DFT results

Calculations on Sn4Ge7Pb in #156 with GFN1-xTB (tight binding) yield an average volume per atom of 28 Å³/atom.

Calculations on CsLiZnF6 in P312 with r²SCAN+SOC yield an average volume per atom of 16 Å³/atom.